Q: What does GGA-PBEsol give for HfGeO4 (space group Cmmm)?
A: The transverse acoustic velocity vT in polycrystalline form is 3.740 km s⁻¹ and the Debye temperature from elastic wave velocities is 558.0 K.

Task: estimate the MACE-MPA-0 (machine-learned potential) result for HfZr2N3 (space group P2/m).
Answer: transverse acoustic velocity vT in polycrystalline form 3.713 km s⁻¹ and Debye temperature from elastic wave velocities 537.8 K